Computed values

formula; symmetry; case; theory; remark; result; measured
L12 AuCu3; Pm-3m; -; mBEEF; -; electronic DOS in a window of about ±0.4 eV centered on the Fermi energy 0.282 states/eV per atom; -
Cd4 S1 Se7 Zn4; Pm; Tl_{Cd} (site 4 of 4), 1 of 8 replaced; r²SCAN; doubtful; calculated widest band gap in the vicinity of the Fermi level 0.584 eV; -
Ga1 In7 S3 Se5; P3m1; -; GW (G0W0 from r²SCAN); -; "calculated widest band gap in the vicinity of the Fermi level 1.328 eV; calculated HOMO-LUMO gap 1.328 eV"; -
BaCa2Mg2Sn2; R-3m; -; GGA-PBEsol; -; electronic DOS in a window of about ±0.4 eV centered on the Fermi energy 0.273 states/eV per atom; -
Au2 In1 Zn2(100) slab; P4/mbm; 3.9 Å thick film; PET-OMat-S (machine-learned potential); -; surface energy per unit area 0.69 J/m²; -
Ge2 In3 Mg3 Ni1(10-10) slab; P-62m; 18.8 Å thick film; r²SCAN; -; electronic DOS in a window of about ±0.2 eV centered on the Fermi energy 0.282 states/eV per atom; -
Au1 Pt2 Zn6(010) slab; C2/m; 7.6 Å thick film; r²SCAN+SOC; doubtful: it includes the strain energy of another functional's geometry; surface energy per unit area 1.36 J/m²; -
Fe2PtNi4; Cm; (010) surface, 6.4 Å film; PET-OMat-S (machine-learned potential); -; surface energy per unit area 2.23 J/m²; -
Pd3Te2Se2; Cm; -; HISS; -; "electronic DOS in a window of about ±0.4 eV centered on the Fermi energy 0.349 states/eV per atom; energy of mixing ΔE_mix (reference states: Pd3Te4 and Pd3Se4, both in space group C2/m) 6.728 meV atom⁻¹"; -
Ca8Sb5Te; I-4; neutral Sb vacancy (site 2 of 2), 28-atom cell; TM; doubtful: the average over energy may be far from the value at the Fermi level itself, and can even change the other way; electronic DOS in a window of about ±0.4 eV centered on the Fermi energy 0.109 states/eV per atom; -
ZrTiSe4; C2/m; sheet, 1 layer; rev-vdW-DF2; -; electronic DOS in a window of about ±0.2 eV centered on the Fermi energy 0.202 states/eV per atom; -
Ag1 Al1 Cu1 Sc1; F-43m; -; AM05; -; electronic DOS in a window of about ±0.4 eV centered on the Fermi energy 0.408 states/eV per atom; -
2H-YCuO2; P63/mmc; Ge substituting for Cu, 1 in 8; vdW-DF; doubtful: it includes the strain energy of another functional's geometry; substitutional energy 1.14 eV; -
Ru2Co2NiSi10; -; (110) film, about 9 Å thick (on the ordered crystal's own axes), with V for the outermost Co; GGA-PBEsol; -; electron work function 4.08 eV; -
Ga2 S2 Te1; I4_1md; Ca_{Ga}, 25% Ca-doped; TASK; -; "total spin moment per cell 1 μ_B; maximum spin magnetic moment on a single atom 0.259 μ_B"; -
K1 O3 Ta1; Pm-3m; Pt_{Ta}, 1 of 7 replaced; MVS; -; "total spin moment per cell 0.997 μ_B; maximum spin magnetic moment on a single atom 0.290 μ_B"; -
Pb1 Te2; Pa-3; neutral V_{Te}, 24 atoms per supercell; DSH; -; "calculated widest band gap in the vicinity of the Fermi level 0.651 eV; calculated HOMO-LUMO gap 0.651 eV"; -
Hf4 S8 Se2 V1; Cm; 2D form, 2-layer slab; r²SCAN+D3(BJ); doubtful: the reference from which the result counts may be unsound; ionisation energy 6.25 eV; -
In1 Np2 Pd2(100) slab; P4/mbm; 3.8 Å thick film; GGA-PBEsol; not the ground state; "spin polarization near the Fermi level 87.33 %; maximum spin magnetic moment on a single atom 3.745 μ_B"; -
Ir1 Mg1 Zn1(110) slab; I4mm; 17.8 Å thick film; r²SCAN; -; "average nearest-neighbor distance ⟨dNN⟩ 2.589 Å; slab thickness between the outermost nuclei 15.98 Å; closest atom–atom distance 2.462 Å"; -
Cs1 Gd1 Te3 Zn1; Cmcm; neutral V_{Te} (6-fold site), 36 atoms per supercell; r²SCAN0; -; "calculated widest band gap in the vicinity of the Fermi level 2.603 eV; calculated HOMO-LUMO gap 2.603 eV; total spin moment per cell 42 μ_B; maximum spin magnetic moment on a single atom 6.859 μ_B"; undoped Cs1 Gd1 Te3 Zn1 (orthorhombic, Cmcm): band gap = 2.12 eV (approximate)
L10 AuCu; P4/mmm; Ag substituting for Au, 25% Ag; HSE; -; electronic DOS in a window of about ±0.4 eV centered on the Fermi energy 0.231 states/eV per atom; -
PtCuAl3; P3m1; (11-20) surface, 8.4 Å film; r²SCAN; -; surface energy per unit area 1.34 J/m²; -
Co1 Nb1 P1(10-10) slab; P-62m; 20.8 Å thick film; GGA-PBEsol; -; electron work function 3.88 eV; -
wollastonite-type CaGeO3; -; Ag_{Ca} (site 3 of 3), 1 of 6 replaced; r²SCAN; -; "length of lattice vector a 7.287 Å; lattice constant b 7.540 Å; unit-cell edge length c 8.078 Å; mean dopant-site bond length (CN = 6) 2.379 Å; per-atom volume change ΔV/V0 -0.538 %"; -
In3GaAsSb3; R3m; -; SevenNet-l3i5 (machine-learned potential); without LO-TO splitting; maximum zone-center phonon frequency (no LO-TO splitting) 193 cm-1; -
Ag1 Br3 Cl1 Rb2; Amm2; neutral V_{Rb}, 28 atoms per supercell; MS-PBEl; -; electronic DOS in a window of about ±0.4 eV centered on the Fermi energy 0.359 states/eV per atom; -
Pd1 Ta4 V1; Amm2; -; optPBE-vdW; -; average volume per atom 17.0 Å3/atom; -
GeBi2Se4; R-3m; sheet, 2 layers; LDA; -; EA 5.15 eV; -
Al4 N1 P3; Amm2; neutral V_{P} (site 1 of 2), 32-atom cell, μi = μi(pure element); mBEEF; doubtful: it includes the strain energy of another functional's geometry; defect formation energy 3.33 eV; -
NbWTe4; Cm; -; r²SCAN+rVV10; -; average volume per atom 26.4 Å3/atom; -
Fe8 Ir1; C2/m; -; GGA-PBEsol; -; average volume per atom 11.4 Å3/atom; -